Calculated properties

Within r2SCAN+rVV10, CsLiBeI$_{4}$ (space group P2$_{1}$/m, no. 11) is found to have an E$_{f}$ of -1.2 eV atom⁻¹.